DFT results

Within r2SCAN+D4, As4N6O [Pnnm] is found to have an electron effective mass of 0.35 m_e.
AlB4N5 [I-4m2] (under biaxial strain of -1% in the (100) plane) was studied in TASK, where its calculated smallest direct gap equals 4.631 eV.
Within PBEsol, ordered AuTe0.5S0.5 [Cmc2_1] (remark: doubtful) is found to have a volume of 23.4 Å³/atom.
Within PBEsol, AlIn3SbP2As [Ima2] (under biaxial strain of -1% in the (001) plane) is found to have an energy relative to the unstrained cell of 1.399 meV/atom and a mean in-plane stress, positive in tension of -0.829 GPa.
CsScCuF6 [P312] was studied in PBEsol, where its magnetic moment equals 0.11 μB/atom.
Al4Co8Nb3Hf [Pm-3m] was studied in PBEsol+DMFT, where its largest lasting moment of a d shell in the paramagnet equals 0.505 μB, its largest instantaneous moment of a d shell equals 1.702 μB and its mass enhancement of the quasiparticles equals 1.936.
Ti2Ni4SnGa [P4/mmm] was studied in HSEsol, where its calculated band gap equals 0.00 eV.
Sn4Ta2Sc [I4/mmm] was studied in r2SCAN, where its calculated band gap equals 0.00 eV.
Within rVV10, Sn4SSe6Te [P3m1] (+1.5% [11-20] uniaxial strain) is found to have a volume of 27.4 Å³/atom.
SnInAg [C2/m] (-1% [001] uniaxial strain) was studied in PBEsol, where its volume equals 24.0 Å³/atom.
RhLaH6 [R-3m] was studied in HSE06 (remark: without LO-TO splitting), where its highest zone-center phonon equals 2024 cm-1.
MnCd2PN4 [Fmm2] was studied in WC, where its largest spin moment on one atom equals 3.571 μB.
Within HSE12, ZnCuBaGe2 [I-4m2] (remark: without LO-TO splitting) is found to have a highest zone-center phonon of 196 cm-1.
Within r2SCAN, VTlN2 [Fd-3m] is found to have a bulk modulus of 120 GPa.
Within PET-OMat-S (machine-learned potential), Rb2K2CdP2 [R-3m] is found to have a bulk modulus of 14 GPa.
AlNi2Ta2 [P4/mbm] was studied in PBEsol, where its formation energy equals -0.30 eV/atom.
ScGaIn4N6 [P3] was studied in LAK, where its hole mass (harmonic mean over directions) equals 0.549 m_e.
BAl2P2As [P3m1] was studied in HSE06, where its volume equals 18.2 Å³/atom.
Within PET-MAD-S 1.6 (machine-learned potential), LaPdGa2 [Cmcm] is found to have a bulk modulus of 71 GPa.
Within PET-OMat-S (machine-learned potential), CoLaSiP [P4/nmm] is found to have a bulk modulus of 93 GPa.
InNb2Ti [P4_2/mmc] was studied in HISS, where its calculated band gap equals 0.00 eV.
Within r2SCAN+D3(BJ), V2LiNaS4 [P-3m1] (in the NaLiTa2S4 lattice) (remark: doubtful: the gap is so narrow that the bands may be inverted) is found to have a hole mass (harmonic mean over directions) of 1.076 m_e.
Within MACE-MPA-0 (machine-learned potential), BiIrRbO6 [P312] is found to have a shear modulus (Hill average) of 9.59 GPa, a Young's modulus (Hill average) of 25.83 GPa, an elastic constant C11 of 77.22 GPa, an elastic constant C12 of 49.50 GPa, an elastic constant C13 of 10.18 GPa and an elastic constant C33 of 23.43 GPa.
Ni2Hf3Si3Ge [Cm] was studied in HSE06, where its calculated band gap equals 0.00 eV.